{"formula": "C15 LaNi2", "sg": "Fd-3m", "case": "r2SCAN structure", "xc": "PBEsol + Boltzmann transport with a constant relaxation time", "remark": "the same calculation in r2SCAN missed its lab check on Hall coefficients for a constant mean free path", "ordinary Hall coefficient R_0 in the weak-field limit at 295 K (negative for electron-like carriers) [×10⁻¹⁰ m³/C]": 3.06}